First-principles data

1. aluminum nitride (space group F-43m, No. 216), +1.6% (001) biaxial strain, out-of-plane dimension fixed: PET-OMAD-S+D3(BJ) (machine-learned potential) strain energy 7.074 meV/atom, average in-plane normal stress (+ tensile, − compressive) 6.665 GPa
2. ordered Mg$_{0.75}$Zn$_{0.25}$O (space group Pm-3m, No. 221), P = 20 GPa: rigid-ion Morse (force field) volume 8.6 A^3/atom
3. Pr$_{4}$CoIn$_{6}$Ga$_{6}$ (space group Im$\bar{3}$m): GGA-PBE formation enthalpy -0.46 eV/atom
4. Co$_3$V$_3$Ta$_6$C$_2$ (space group Imm2, No. 44): GGA-PBE volume 13.6 A^3/atom